DFT results

1. Au3NbTe4 (space group #215), Cd_Au defect, 1 of 12 replaced: mBEEF substitution energy 0.94 eV
2. Fe3PdNi4 (space group Pmma), Co substituting for Fe (site 3 of 3), 1 in 12: r2SCAN+rVV10 (remark: doubtful: it includes the strain energy of another functional's geometry) substitution energy 0.24 eV
3. MnCoP6 (space group C2/m), neutral Co-on-Mn antisite, 32-atom cell, from the pure elements: MACE-MPA-0 (machine-learned potential) formation energy -0.63 eV
4. Co3GaGe2 (space group P6/mmm), neutral Ge vacancy, 36-atom cell: r²SCAN density of states within about 0.4 eV of the Fermi level 0.620 states/eV per atom, spin polarisation near the Fermi level -31.00 %, largest spin moment on one atom 1.489 μB
5. Fe3Se4 (space group R-3), Al substituting for Fe, 1 in 12: BEEF-vdW density of states within about 0.4 eV of the Fermi level 0.671 states/eV per atom, spin polarisation near the Fermi level -12.62 %, net spin moment of the cell 15.45 μB, largest spin moment on one atom 1.704 μB
6. Au5Cu2Mn (space group #55), V_Au^{0} defect (site 2 of 3), 32-atom cell, chemical potentials of the pure elements: r²SCAN formation energy 0.73 eV
7. P4Sr (space group #2), K_Sr defect, 1 of 6 replaced: HSE06 substitution energy 2.48 eV
8. platinum (space group #194), (10-11) face, t_film = 8.6 Å: vdW-DF work function 5.61 eV [experiment: Pt (Fm-3m): work function = 5.4 eV (approximate)]
9. ScPdCuSn (space group F-43m): PET-MAD-S 1.6 (machine-learned potential) (remark: without LO-TO splitting) highest zone-center phonon frequency 209 cm⁻¹
10. O7V2Y2 (space group #227), Ta_V defect, 1 of 8 replaced: HSE06 (remark: doubtful: it includes the strain energy of another functional's geometry) substitution energy -1.55 eV
11. PtSSe5SnZr (space group #8): GGA-PBEsol (remark: doubtful: it includes the strain energy of another functional's geometry) energy of mixing from ZrSnPtS6 and ZrSnPtSe6 in the Cm structure -0.144 meV/atom
12. ordered GeS0.5Se0.5 (space group #26): rev-vdW-DF2 volume 22.2 Å³ per atom
13. Rh3Ti2 (space group #139), (001) face, t_film = 7.5 Å: HSE06 (remark: doubtful: it includes the strain energy of another functional's geometry) surface energy 1.77 J/m²
14. AgBO2 (space group C2/c), (001) surface, 5.7 Å film: HSE06 surface energy 0.55 J/m²
15. AgO8W2Y (space group #12), Ag_W^{0} defect (4-fold site), 24-atom cell, chemical potentials of the pure elements: GGA-PBEsol formation energy 11.74 eV
16. MoPt2-type Pt2W: r²SCAN density of states within about 0.2 eV of the Fermi level 0.535 states/eV per atom, mean Fermi velocity 5.834 10⁵ m/s